Calculated properties

When C2 Ni5Ge3(001) on P63mc GaN(10-10) is calculated with r2SCAN+rVV10 with HSE06 band edges (remark: this method failed a lab check: a barrier's change between two metals on one substrate), the Schottky barrier height for electrons is 1.15 eV and the Schottky barrier height for holes is 2.04 eV.